DFT results

Q: What does r²SCAN give for intermetallic BaLa2Ir (R-3m, #166) (in the BaLa2Co lattice)?
A: The mean density of states in a window of roughly ±0.2 eV centred on E_F is 0.888 states/eV per atom and the mean Fermi velocity ⟨v_F⟩ is 3.346 10⁵ m/s.

Q: What does r²SCAN+SOC give for LaCuZnGe2 (lanthanum copper zinc germanide) (I-4m2, #119) (in the SrCuZnGe2 lattice)?
A: The mean density of states in a window of roughly ±0.2 eV centred on E_F is 0.425 states/eV per atom.

Q: What does r²SCAN give for intermetallic ScZr2Rh4Zn (R-3m, #166) ((11-20) plane strained biaxially by +3%, remaining dimensions unchanged)?
A: The mean density of states in a window of roughly ±0.2 eV centred on E_F is 0.610 states/eV per atom, the strain energy per atom is 30.86 meV atom⁻¹ and the mean in-plane stress σ_∥ (positive = tensile) is 9.652 GPa.

Q: What does r²SCAN give for intermetallic Zr3Rh2Ga4 (P-6, #174) (P = 16 GPa)?
A: The mean density of states in a window of roughly ±0.2 eV centred on E_F is 0.276 states/eV per atom.

Q: What does r²SCAN+rVV10 give for NbW4Cr5 (P4/mmm)?
A: The mean density of states in a window of roughly ±0.2 eV centred on E_F is 0.603 states/eV per atom.

Task: estimate the LDA result for intermetallic NiZn7 (Fm-3m, #225) ((111) plane strained biaxially by -3.6%, remaining dimensions unchanged).
Answer: mean density of states in a window of roughly ±0.2 eV centred on E_F 0.252 states/eV per atom

Q: What does GGA-PBEsol give for Sc2Rh4Au2B (I4/mmm)?
A: The mean density of states in a window of roughly ±0.2 eV centred on E_F is 0.471 states/eV per atom, the Voigt–Reuss–Hill shear modulus is 74.66 GPa, the Hill-averaged Young's modulus is 198.9 GPa, the elastic modulus C11 is 333.9 GPa, the elastic modulus C12 is 104.1 GPa and the elastic modulus C13 is 151.8 GPa.

Q: What does HSE06 give for intermetallic Hf4Fe3Ir (P4/mmm, #123)?
A: The mean density of states in a window of roughly ±0.2 eV centred on E_F is 0.472 states/eV per atom and the largest on-site spin moment is 2.676 μ_B.

Task: estimate the rVV10 result for HfTaMoS6 (hafnium tantalum molybdenum sulfide) (R3, #146).
Answer: mean density of states in a window of roughly ±0.2 eV centred on E_F 0.455 states/eV per atom, spin polarization around the Fermi energy 17.82 % and largest on-site spin moment 1.507 μ_B

Q: What does r²SCAN give for MgScPt4Ge2 (Amm2)?
A: The mean density of states in a window of roughly ±0.2 eV centred on E_F is 0.306 states/eV per atom.

Q: What does HSE06 give for Sn4CdTe5 (tin cadmium telluride) (I4, #79)?
A: The mean density of states in a window of roughly ±0.2 eV centred on E_F is 0.081 states/eV per atom.

Q: What does SOGGA11 give for intermetallic Nb5MoSn2 (P-4m2, #115) (biaxial ε_∥ = -2%, (001) plane)?
A: The mean density of states in a window of roughly ±0.2 eV centred on E_F is 0.890 states/eV per atom, the strain energy per atom is 14.73 meV atom⁻¹ and the mean in-plane stress σ_∥ (positive = tensile) is -6.353 GPa.

Task: estimate the GGA-PBEsol result for intermetallic PtPdNi5 (Imm2, #44).
Answer: mean density of states in a window of roughly ±0.2 eV centred on E_F 1.610 states/eV per atom, spin polarization around the Fermi energy -72.25 % and largest on-site spin moment 0.708 μ_B

Task: estimate the HSE06 result for Y4AsC2Se (P2/m).
Answer: mean density of states in a window of roughly ±0.2 eV centred on E_F 0.313 states/eV per atom, Voigt–Reuss–Hill shear modulus 56.85 GPa, Hill-averaged Young's modulus 143.8 GPa, Poisson's ratio (Voigt–Reuss–Hill average) 0.265, polycrystalline P-wave velocity 5.674 km/s and isotropic aggregate V_S 3.208 km/s

Task: estimate the AM05 result for Sn2Pb3Si3 (tin lead silicide) (Amm2, #38) (biaxial ε_∥ = +1.5%, (001) plane) (remark: doubtful: the k-mesh, or the interpolation on it, may be too coarse).
Answer: mean density of states in a window of roughly ±0.2 eV centred on E_F 0.142 states/eV per atom

Q: What does rMS-RPBEl give for SrPbCu2As2 (strontium lead copper arsenide) (P-3m1, #164)?
A: The mean density of states in a window of roughly ±0.2 eV centred on E_F is 0.220 states/eV per atom.